Calculated properties

With HSE06, we obtain for a neutral sulfur-site vacancy (V_S) in trigonal CsFeS₂O₈ in P-3, trigonal (36-site supercell) (remark: not the ground state; doubtful: two programs disagree under PBEsol) a calculated maximum gap around the Fermi energy of 2.689 eV, a calculated HOMO-LUMO gap of 2.689 eV and a net spin magnetic moment per cell of 15 μB.

Calculations on a platinum-for-tantalum substitution (Pt_Ta) in M-gadolinium orthotantalate (1 out of 4) with HSE06 yield a calculated maximum gap around the Fermi energy of 1.945 eV, a calculated HOMO-LUMO gap of 1.453 eV, a net spin magnetic moment per cell of 29 μB and a maximum spin magnetic moment on a single atom of 6.943 μB.

With LDA, we obtain for a sulfur-for-oxygen substitution (S_O) (3-fold site) in orthorhombic strontium tin oxide in Imma, orthorhombic (with 4.17% sulfur) a calculated maximum gap around the Fermi energy of 1.365 eV and a calculated HOMO-LUMO gap of 1.365 eV. As measured, undoped SrSnO3 (orthorhombic perovskite, Pnma) has a band gap of 4.27 eV (indirect).

With SOGGA11, we obtain for a tellurium-for-arsenic substitution (Te_As) (site 1 of 2) in monoclinic In₆GaP₅As₂ in Cm, monoclinic (1 out of 6) a calculated maximum gap around the Fermi energy of 0.279 eV and a calculated HOMO-LUMO gap of 0.000 eV.

Calculations on a neutral antimony-site vacancy (V_Sb) (site 3 of 3) in tetragonal In₅AlSb₆ in P-4m2, tetragonal (24-site supercell) with HSE06 yield a calculated maximum gap around the Fermi energy of 0.343 eV and a calculated HOMO-LUMO gap of 0.000 eV.

Calculations on a neutral tellurium-site vacancy (V_Te) (site 6 of 9) in triclinic Zn₁₀STe₉ in P1, triclinic (40-site supercell) with r2SCAN+rVV10 yield a calculated maximum gap around the Fermi energy of 1.200 eV and a calculated HOMO-LUMO gap of 1.200 eV.

With r2SCAN, we obtain for a hafnium-for-tin substitution (Hf_Sn) in tetragonal copper zinc tin sulfide in I-42m, tetragonal (1 out of 4) a calculated maximum gap around the Fermi energy of 0.575 eV and a calculated HOMO-LUMO gap of 0.575 eV.

With vdW-DF-cx, we obtain for Lu substituting for Ba in NiAs-type BaO in P63/mmc (6.25% Lu) a calculated maximum gap around the Fermi energy of 2.340 eV and a calculated HOMO-LUMO gap of 0.000 eV. When undoped BaO (rocksalt, Fm-3m) is measured, the band gap is 4.0 eV.